Calculated properties

DFT (r2SCAN) predicts that monoclinic Mn3Pd7 (110) in C2/m has a work function of 4.6 eV. DFT (r2SCAN) gives orthorhombic Ti2Pd2Cu (010) in Cmcm a work function of 4.3 eV. DFT (r2SCAN) gives tetragonal Nb5Ge3 (112) in I4/mcm a work function of 3.8 eV. DFT (r2SCAN) predicts that monoclinic Ti6C3O2 (001) in C2/m has a work function of 4.2 eV.